* luzonite Ga0.75Al0.25As, Si-on-Al substitution, ordered phase of the alloy: r2SCAN Bader charge on Si for defect charge state q = +1 1.19 e
* cubic Sc2O3 in Ia-3, interstitial Si: r2SCAN Bader charge on Si for defect charge state q = +1 1.91 e
* Aurivillius-phase strontium bismuth tantalum oxide in Cmc21, no. 36, Si-on-Sr substitution: r2SCAN Bader charge on Si for defect charge state q = +2 3.28 e, Bader charge on Si for defect charge state q = 0 1.77 e
* cubic ordered AlSb0.75As0.25 in P-43m, no. 215, Si-on-As substitution, ordered phase of the alloy: r²SCAN+rVV10 Bader charge on Si for defect charge state q = -1 -2.29 e